Simulation summary

When PtTe5 (space group Cmmm) (at 3 GPa) is calculated with optPBE-vdW (remark: without LO-TO splitting), the highest optical phonon frequency at Γ is 155 cm⁻¹.

We ran PBEsol+DMFT on orthorhombic Ir-Pt-Fe compound IrPt2Fe (space group Pmmm) (remark: not the ground state) and found that its theoretical band gap is 0.0 eV.

When cubic zirconium sulfide ZrS2 (space group Fd-3m) is calculated with DFT-r2SCAN, the calculated density is 3.608 g/cm3, the mean NN distance is 2.571 Å, the lattice parameter along the a axis is 10.46 Å and the average nearest-neighbor distance at the 6-coordinate Zr site is 2.571 Å. As measured, ZrS2 (C6 (CdI2 type), P-3m1) has a density of 3.87 g/cm³ (298 K).

When cubic Ag-Au-In compound AgAu3In8 (space group Pm-3m) is calculated with DFT-r2SCAN, the B_0 is 63 GPa.

When BaAgBiSeS2 (space group Pm) is calculated with DFT-r2SCAN, the electron band mass is 0.37 m_e.

When orthorhombic Zr-Ir-Pt-Au compound ZrIrPtAu (space group Pmmm) is calculated with PET-OMat-S (machine-learned potential), the heat of formation is -0.7 eV/atom.

We ran DFT-PBEsol on monoclinic scandium bismuth sulfide Sc2BiS4 (space group C2/m) (remark: without LO-TO splitting) and found that its highest optical phonon frequency at Γ is 324 cm⁻¹.

We ran MACE-MPA-0 (machine-learned potential) on Sr2Cu2NiO2Se2 (space group I4/mmm) (remark: doubtful: it relaxed to a cell whose proportions differ from the given one's by over 8%) and found that its cell volume per atom is 17 Å3/atom.

When trigonal barium calcium phosphide BaCa2P2 (space group P-3m1) (+1.5% [11-20] uniaxial strain) is calculated with DFT-r2SCAN, the average Poisson strain is -0.473 %.

We ran HISS on cubic Hg-Ni compound HgNi (space group Pm-3m) (under biaxial strain of -1.5% in the (001) plane) (remark: without LO-TO splitting) and found that its highest optical phonon frequency at Γ is 190 cm⁻¹.

When TaMoSi2C4 (space group P3m1) (at 4 GPa) is calculated with DFT-r2SCAN, the lattice parameter along the a axis is 3.143 Å, the length of lattice vector c is 10.99 Å, the calculated density is 6.729 g/cm3, the mean NN distance is 1.934 Å and the average nearest-neighbor distance at the 4-coordinate Ta site is 2.052 Å.

We ran DFT (LDA) on tetragonal Ti-Ni-Ga compound Ti2NiGa (space group P4/mmm) and found that its cell volume per atom is 14 Å3/atom.

We ran r2SCAN+SOC on trigonal ordered AlTlS0.5Se1.5 (space group P3m1) (under biaxial strain of -1% in the (0001) plane) and found that its strain energy is 1.809 meV atom⁻¹ and its average of the two in-plane principal stresses (tension taken as positive) is -1.277 GPa.

When trigonal scandium nitride Sc3N2 (space group P-3m1) (under biaxial strain of +1% in the (0001) plane) is calculated with DFT-HSE06, the theoretical band gap is 0.0 eV.

When cubic ordered Cs0.5Na0.5TaO3 (space group Fm-3m) is calculated with DFT-HSE06, the cell volume per atom is 13 Å3/atom.

We ran MACE-MPA-0 (machine-learned potential) on WRu2Cu (space group Fm-3m) and found that its polycrystalline shear modulus in the Voigt-Reuss-Hill approximation is 89.23 GPa, its E_VRH is 244.4 GPa and its Poisson's ratio (Voigt–Reuss–Hill average) is 0.369.

We ran DFT-PBEsol on triclinic gold indium telluride AuInTe2 (space group P1) (under biaxial strain of +0.8% in the (001) plane) and found that its softest optical mode frequency at q = 0 (negative if unstable) is 18.55 cm⁻¹.

We ran DFT-PBEsol on BaZnGa3 (space group I-4m2) and found that its cell volume per atom is 21 Å3/atom.

When MnCo2Ge (space group Fm-3m) (-4.5% biaxial strain in the (001) plane) is calculated with PET-OMat-S (machine-learned potential) (remark: without LO-TO splitting), the highest optical phonon frequency at Γ is 278 cm⁻¹.

We ran DFT-HSE06 on hexagonal rubidium actinium selenide RbAcSe2 (space group P63/mmc) and found that its theoretical direct band gap is 3.578 eV.

When RbLiZnS2 (space group C2/c) (+4.5% biaxial strain in the (100) plane) is calculated with PET-MAD-S 1.6 (machine-learned potential), the strain energy is 14.90 meV atom⁻¹ and the average of the two in-plane principal stresses (tension taken as positive) is 2.314 GPa.

When monoclinic rubidium sodium magnesium oxide RbNaMgO2 (space group C2/c) (under biaxial strain of +3% in the (001) plane) is calculated with DFT-r2SCAN, the low-frequency dielectric constant is 12.

When hexagonal CdHOBr (space group P63mc) (+4.5% (0001) biaxial strain, out-of-plane dimension fixed) is calculated with DFT-HSE06, the theoretical band gap is 2.9 eV.

We ran DFT-HSE06 on CaInN (space group P4/nmm) and found that its heat of formation is -0.5 eV/atom.

We ran PET-MAD-S 1.6 (machine-learned potential) on HfZrTi2Ni4Ge4 (space group Pm) and found that its cell volume per atom is 16 Å3/atom.

We ran DFT-PBEsol on triclinic NaSr2InI4Br2 (space group P1) and found that its electron band mass is 0.88 m_e.

We ran DFT-r2SCAN on tetragonal EuFCl (space group P4/nmm) and found that its highest spin moment of any atom is 6.848 Bohr magnetons.

We ran r2SCAN+D3(BJ) on cubic Rh-Ag-Cu compound RhAgCu2 (space group Fm-3m) and found that its cell volume per atom is 13 Å3/atom.

We ran DFT-HSE06 on CrAl3Ga (space group R-3m) and found that its cell volume per atom is 18 Å3/atom.

We ran PET-OMat-S (machine-learned potential) on Pb2Sn2Se2STe (space group Cm) (+3% biaxial strain in the (001) plane) and found that its cell volume per atom is 31 Å3/atom.

We ran LDA (VWN) on tetragonal Mg-Pt-Al compound MgPt2Al (space group I4/mmm) and found that its DOS within ~0.2 eV of E_F is 0.270 states/eV per atom and its Fermi-surface average of v_F is 9.004 10⁵ m/s.

When rhombohedral LiBiSSe (space group R3m) is calculated with DFT-PBEsol, the polycrystalline shear modulus in the Voigt-Reuss-Hill approximation is 25.32 GPa, the E_VRH is 63.62 GPa, the second-order elastic constant C11 is 89.45 GPa, the second-order elastic constant C12 is 29.64 GPa and the second-order elastic constant C13 is 24.67 GPa.